Task: estimate the HISS+SOC result for a (100)-oriented BeZnSn₂As₄ surface [#82] (14.3 Å film).
Answer: calculated band gap 1.6 eV